Calculated properties

formula & symmetry & method & result \\
\hline
LuNiIrB & C2 & DFT-PBE & spin polarisation of the current, negative for the minority spin 0.0 % \\
monoclinic Th$_{3}$Si$_{3}$Br$_{2}$ & C2/m, no. 12 & r²SCAN+rVV10 & spin polarisation of the current, negative for the minority spin 0.0 %; root-mean-square Fermi velocity 3.57 10⁵ m/s; lowest plasma frequency of any direction 0.96 eV; resistivity times mean free path 35.7 10⁻¹⁶ Ω m²; resistivity times mean free path, along the best axis 19.7 10⁻¹⁶ Ω m²; resistivity times mean free path, along the worst axis 151.5 10⁻¹⁶ Ω m² \\
orthorhombic ScCoP & Pnma, no. 62 & DFT (r2SCAN) & spin polarisation of the current, negative for the minority spin 20 %; lowest plasma frequency of any direction 1.55 eV; highest plasma frequency of any direction 1.79 eV; resistivity times mean free path 40.5 10⁻¹⁶ Ω m²; resistivity times mean free path, along the best axis 35.2 10⁻¹⁶ Ω m²; resistivity times mean free path, along the worst axis 45.7 10⁻¹⁶ Ω m² \\
Pt2Te3 & R-3m & r²SCAN+rVV10 & spin polarisation of the current, negative for the minority spin 0.0 %; root-mean-square Fermi velocity 6.79 10⁵ m/s; lowest plasma frequency of any direction 2.33 eV; resistivity times mean free path 27.0 10⁻¹⁶ Ω m²; resistivity times mean free path, along the best axis 21.0 10⁻¹⁶ Ω m²; resistivity times mean free path, along the worst axis 63.0 10⁻¹⁶ Ω m² \\
hexagonal SnNbSe$_{2}$ & P$\bar{6}$m2, no. 187 & DFT (r2SCAN) & spin polarisation of the current, negative for the minority spin 0.0 %; lowest plasma frequency of any direction 1.96 eV; highest plasma frequency of any direction 4.36 eV; resistivity times mean free path 27.6 10⁻¹⁶ Ω m²; resistivity times mean free path, along the best axis 21.2 10⁻¹⁶ Ω m²; resistivity times mean free path, along the worst axis 71.2 10⁻¹⁶ Ω m² \\
trigonal WMnP$_{2}$ & P$\bar{3}$m1, no. 164 & DFT (r2SCAN) & spin polarisation of the current, negative for the minority spin 0.0 %; lowest plasma frequency of any direction 3.46 eV; highest plasma frequency of any direction 3.84 eV; resistivity times mean free path 17.1 10⁻¹⁶ Ω m²; resistivity times mean free path, along the best axis 16.9 10⁻¹⁶ Ω m²; resistivity times mean free path, along the worst axis 17.6 10⁻¹⁶ Ω m² \\
ScNi4B & P6/mmm & DFT (r2SCAN) & spin polarisation of the current, negative for the minority spin 0.0 %; lowest plasma frequency of any direction 2.87 eV; highest plasma frequency of any direction 5.14 eV; resistivity times mean free path 14.2 10⁻¹⁶ Ω m²; resistivity times mean free path, along the best axis 8.2 10⁻¹⁶ Ω m²; resistivity times mean free path, along the worst axis 22.5 10⁻¹⁶ Ω m² \\
trigonal Zr$_{2}$PTe$_{2}$ & P$\bar{3}$m1, no. 164 & DFT (r2SCAN) & spin polarisation of the current, negative for the minority spin 0.0 %; lowest plasma frequency of any direction 1.00 eV; highest plasma frequency of any direction 4.27 eV; resistivity times mean free path 23.9 10⁻¹⁶ Ω m²; resistivity times mean free path, along the best axis 16.4 10⁻¹⁶ Ω m²; resistivity times mean free path, along the worst axis 297.8 10⁻¹⁶ Ω m² \\
tetragonal RaPd$_{2}$Bi$_{2}$ & P4/nmm, no. 129 & DFT (r2SCAN) & spin polarisation of the current, negative for the minority spin 0.0 %; lowest plasma frequency of any direction 1.77 eV; highest plasma frequency of any direction 4.62 eV; resistivity times mean free path 18.2 10⁻¹⁶ Ω m²; resistivity times mean free path, along the best axis 13.3 10⁻¹⁶ Ω m²; resistivity times mean free path, along the worst axis 68.6 10⁻¹⁶ Ω m² \\
orthorhombic ThIn & Pbcm, no. 57 & DFT (r2SCAN) & spin polarisation of the current, negative for the minority spin 0.0 %; lowest plasma frequency of any direction 2.03 eV; highest plasma frequency of any direction 3.09 eV; resistivity times mean free path 21.4 10⁻¹⁶ Ω m²; resistivity times mean free path, along the best axis 14.4 10⁻¹⁶ Ω m²; resistivity times mean free path, along the worst axis 30.3 10⁻¹⁶ Ω m² \\
hexagonal Pr$_{3}$NbSb$_{5}$ & P6$_{3}$/mcm, no. 193 & r²SCAN+rVV10 & spin polarisation of the current, negative for the minority spin 0.0 %; root-mean-square Fermi velocity 4.00 10⁵ m/s; lowest plasma frequency of any direction 2.15 eV; resistivity times mean free path 29.7 10⁻¹⁶ Ω m²; resistivity times mean free path, along the best axis 18.7 10⁻¹⁶ Ω m²; resistivity times mean free path, along the worst axis 42.2 10⁻¹⁶ Ω m² \\
tetragonal CaPt$_{2}$O$_{4}$ & P4$_{2}$/mmc, no. 131 & DFT (r2SCAN) & spin polarisation of the current, negative for the minority spin -8 %; lowest plasma frequency of any direction 2.39 eV; highest plasma frequency of any direction 3.13 eV; resistivity times mean free path 18.8 10⁻¹⁶ Ω m²; resistivity times mean free path, along the best axis 18.2 10⁻¹⁶ Ω m²; resistivity times mean free path, along the worst axis 19.1 10⁻¹⁶ Ω m² \\
SrPa2Pt3P3 & P-6m2 & DFT (r2SCAN) & spin polarisation of the current, negative for the minority spin 0.0 %; lowest plasma frequency of any direction 1.32 eV; highest plasma frequency of any direction 1.34 eV; resistivity times mean free path 41.9 10⁻¹⁶ Ω m²; resistivity times mean free path, along the best axis 40.4 10⁻¹⁶ Ω m²; resistivity times mean free path, along the worst axis 42.6 10⁻¹⁶ Ω m² \\
tetragonal BaPd$_{2}$Bi$_{2}$ & P4/nmm, no. 129 & DFT-PBEsol & spin polarisation of the current, negative for the minority spin 0.0 %; ratio of the middle to the lowest plasma frequency 2.5 \\
trigonal Ca$_{2}$Tl$_{5}$N & P$\bar{3}$m1, no. 164 & r²SCAN+rVV10 & spin polarisation of the current, negative for the minority spin 0.0 %; root-mean-square Fermi velocity 7.09 10⁵ m/s; lowest plasma frequency of any direction 0.22 eV; resistivity times mean free path 23.9 10⁻¹⁶ Ω m²; resistivity times mean free path, along the best axis 16.0 10⁻¹⁶ Ω m²; highest plasma frequency of any direction 5.02 eV \\
orthorhombic Sr$_{2}$PtGaGe$_{2}$ & Imm2, no. 44 & r²SCAN+rVV10 & spin polarisation of the current, negative for the minority spin 0.0 %; root-mean-square Fermi velocity 5.92 10⁵ m/s; lowest plasma frequency of any direction 2.92 eV; resistivity times mean free path 20.3 10⁻¹⁶ Ω m²; resistivity times mean free path, along the best axis 15.3 10⁻¹⁶ Ω m²; resistivity times mean free path, along the worst axis 36.4 10⁻¹⁶ Ω m² \\
cubic ThRu$_{3}$C & Pm$\bar{3}$m, no. 221 & DFT (r2SCAN) & spin polarisation of the current, negative for the minority spin 0.0 % \\
trigonal Sr$_{5}$Ag$_{6}$Te$_{2}$ & P$\bar{3}$m1, no. 164 & r²SCAN+rVV10 & spin polarisation of the current, negative for the minority spin 0.0 %; root-mean-square Fermi velocity 7.81 10⁵ m/s; lowest plasma frequency of any direction 0.53 eV; resistivity times mean free path 28.4 10⁻¹⁶ Ω m²; resistivity times mean free path, along the best axis 19.2 10⁻¹⁶ Ω m²; resistivity times mean free path, along the worst axis 709.0 10⁻¹⁶ Ω m² \\
orthorhombic SrSn & Cmcm, no. 63 & r²SCAN+rVV10 & spin polarisation of the current, negative for the minority spin 0.0 %; root-mean-square Fermi velocity 4.93 10⁵ m/s; lowest plasma frequency of any direction 1.77 eV; resistivity times mean free path 38.9 10⁻¹⁶ Ω m²; resistivity times mean free path, along the best axis 26.8 10⁻¹⁶ Ω m²; resistivity times mean free path, along the worst axis 71.3 10⁻¹⁶ Ω m² \\
monoclinic TaNbSe$_{2}$S$_{4}$ & P2$_{1}$/m, no. 11 & r²SCAN+rVV10 & spin polarisation of the current, negative for the minority spin 0.0 %; root-mean-square Fermi velocity 2.46 10⁵ m/s; lowest plasma frequency of any direction 0.70 eV; resistivity times mean free path 47.5 10⁻¹⁶ Ω m²; resistivity times mean free path, along the best axis 20.0 10⁻¹⁶ Ω m²; resistivity times mean free path, along the worst axis 243.7 10⁻¹⁶ Ω m² \\
PbTa2S4 & R-3m & DFT (r2SCAN) & spin polarisation of the current, negative for the minority spin 0.0 %; lowest plasma frequency of any direction 2.05 eV; highest plasma frequency of any direction 4.79 eV; resistivity times mean free path 16.0 10⁻¹⁶ Ω m²; resistivity times mean free path, along the best axis 12.0 10⁻¹⁶ Ω m²; resistivity times mean free path, along the worst axis 47.4 10⁻¹⁶ Ω m² \\
monoclinic ZrTe$_{3}$ & P2$_{1}$/m, no. 11 & r²SCAN+rVV10 & spin polarisation of the current, negative for the minority spin 0.0 % \\
orthorhombic NiP & Pbca, no. 61 & r²SCAN+rVV10 & spin polarisation of the current, negative for the minority spin 0.0 %; root-mean-square Fermi velocity 3.41 10⁵ m/s; lowest plasma frequency of any direction 2.38 eV; resistivity times mean free path 26.6 10⁻¹⁶ Ω m²; resistivity times mean free path, along the best axis 23.0 10⁻¹⁶ Ω m²; resistivity times mean free path, along the worst axis 29.3 10⁻¹⁶ Ω m² \\
rhombohedral Sc$_{3}$BC & R$\bar{3}$m, no. 166 & DFT (r2SCAN) & spin polarisation of the current, negative for the minority spin 0.0 %; lowest plasma frequency of any direction 0.63 eV; highest plasma frequency of any direction 3.19 eV; resistivity times mean free path 22.0 10⁻¹⁶ Ω m²; resistivity times mean free path, along the best axis 15.2 10⁻¹⁶ Ω m²; resistivity times mean free path, along the worst axis 223.8 10⁻¹⁶ Ω m² \\